First-principles data

According to DD-PBE0 on HSE06 geometries, B on Al's site next to a vacancy of N in wurtzite AlN (P63mc) (charge 0, spin 1/2, about Cs symmetry, nucleus: Al with 4 N at 1.88 to 1.94 Å, 3.01 Å from the atom with the most spin) (remark: the isotropic part lacks core polarization) has an isotropic component of the aluminum-27 hyperfine interaction of 15.9 MHz and a ²⁷Al dipolar hyperfine coupling b (A_∥ = a_iso + 2b) of 0.91 MHz.

At the HSE06 level, the hafnium-yttrium pair (Hf_Al–Y_Al) in alpha-aluminum(III) oxide (charge 0, spin 1/2, about C3 symmetry, nucleus: Al with 6 O at 1.82 to 1.99 Å, 2.9 Å from the atom with the most spin, mean of 3 alike) (remark: the isotropic part lacks core polarization) shows an isotropic component of the aluminum-27 hyperfine interaction of 6.56 MHz and a ²⁷Al dipolar hyperfine coupling b (A_∥ = a_iso + 2b) of 0.44 MHz.

According to HSE06, the aluminum-magnesium pair (Al_C–Mg_C) in cubic diamond (carbon) (charge 0, spin 1/2, about Cs symmetry, nucleus: Al with 6 C at 1.88 to 2.26 Å and 1 Mg at 2.16 Å, part of the defect, 1.93 Å from the atom with the most spin) (remark: the isotropic part lacks core polarization) has an isotropic component of the aluminum-27 hyperfine interaction of -74.7 MHz and a ²⁷Al dipolar hyperfine coupling b (A_∥ = a_iso + 2b) of 8.81 MHz.

At the r2SCAN on HSE06 geometries level, the aluminum-nitrogen pair (Al_Y–N_O) in cubic yttrium sesquioxide (#206) (charge +2, spin 1/2, on the Y site with 6 O at a mean 2.28 Å, about C1 symmetry, nucleus: Al with 3 O at 1.78 to 1.81 Å and 1 N at 1.92 Å, part of the defect, 1.92 Å from the atom with the most spin) (remark: the isotropic part lacks core polarization) shows an isotropic component of the aluminum-27 hyperfine interaction of -28.9 MHz and a ²⁷Al dipolar hyperfine coupling b (A_∥ = a_iso + 2b) of -0.54 MHz.

At the PBEsol on HSE06 geometries level, the aluminum-tungsten pair (Al_Zr–W_Hf) in HfZrO4 (hafnium zirconate) (#7) (polar orthorhombic phase, Hf and Zr in alternate (001) planes, charge -1, spin 1, about C1 symmetry, nucleus: Al with 6 O at 1.89 to 2.08 Å, part of the defect, 3.19 Å from the atom with the most spin) (remark: the isotropic part lacks core polarization) shows an isotropic component of the aluminum-27 hyperfine interaction of 14.1 MHz and a ²⁷Al dipolar hyperfine coupling b (A_∥ = a_iso + 2b) of 0.73 MHz.